Simulation summary

bare Ru(0001) versus hydroxylated monoclinic HfO2(-111), with 2.3 terminal OH and 2.3 bridging OH per nm², initial uptake of tricarbonyl(2,3-dimethylbutadiene)ruthenium with no inhibitor, precursor at 10 Pa; transition-state theory on r²SCAN+rVV10 (no better than guessing on published processes) (remark: this method missed its lab check on sticking probabilities; first steps on ideal surfaces, not a film's selectivity; the limits are for a further step that takes 1 s or no time; this approach missed its lab check on selectivity; uptake on Ru(0001) may be too high); lower limit of log10 of the uptake rate on Ru(0001) over that on crystalline HfO2 (150 °C): 3.7; lower limit of log10 of the uptake rate on Ru(0001) over that on crystalline HfO2 (250 °C): 4.4; lower limit of log10 of the uptake rate on Ru(0001) over that on crystalline HfO2 (350 °C): 4.8; upper limit of log10 of the uptake rate on Ru(0001) over that on crystalline HfO2 (150 °C): 8.3; upper limit of log10 of the uptake rate on Ru(0001) over that on crystalline HfO2 (250 °C): 10.2; upper limit of log10 of the uptake rate on Ru(0001) over that on crystalline HfO2 (350 °C): 9.4